Simulation summary

1. Mg-doped wurtzite ZnO with Mg on 16.7% of cation sites, (0001) film, ε_xx = ε_yy = -3%, single SQS cell (Zn40Mg8O48), single ferroelectric domain: r2SCAN+rVV10 clamped-ion piezoelectric constant e33 -0.65 C/m², internal-strain part of the piezoelectric constant e33 1.66 C/m², clamped-ion elastic constant C33 358 GPa
2. GB diffusion of C in bcc Nb (along the Σ5(310)[001] STGB): RPBE (remark: the same calculation in r2SCAN missed its lab check) segregation energy from its most stable site in bulk Nb (negative if bound) -1.00 eV
3. gaseous Mg(OH)⁺, singlet, cation of: hydroxomagnesium: ωB97X-D3(BJ) harmonic wavenumber (mode 1 of 4 in ascending order) 102 cm-1, harmonic wavenumber (mode 2 of 4 in ascending order) 129 cm-1, harmonic wavenumber (mode 3 of 4 in ascending order) 911 cm-1, harmonic wavenumber (mode 4 of 4 in ascending order) 4034 cm-1
4. the reaction SiClF3* → SiClF2* + F* on Ni/Si-terminated NiSi(010) (axes b < a < c): harmonic transition-state theory on optB88-vdW//rev-vdW-DF2 (remark: the same calculation in rev-vdW-DF2 missed its lab check on barriers) log10 of the forward rate constant in s⁻¹ (200 °C) 4.1, log10 of the forward rate constant in s⁻¹ (300 °C) 5.5, log10 of the forward rate constant in s⁻¹ (400 °C) 6.5, log10 of the backward rate constant in s⁻¹ (300 °C, per site at unit coverages) -1.2, log10 of the reaction probability per collision from the gas (300 °C) -7.5